First-principles data

An O atom (bonded to 2 In and 1 Ga; 3.99 Å from the defect) at an O vacancy (charge +2; the missing O was bonded to 2 In and 2 Zn; nearest metals In at 2.0 Å, Zn at 2.5 Å, In at 2.6 Å, Zn at 3.1 Å and Zn at 3.3 Å) in amorphous InGaZnO4 of low density (5.53 g/cm³) was studied in DFT (r2SCAN) (remark: such values missed their lab check; a learned potential made the glass; includes a lasting rearrangement of the glass), where its ¹⁷O C_Q equals 5.98 MHz and its EFG asymmetry parameter η equals 0.47.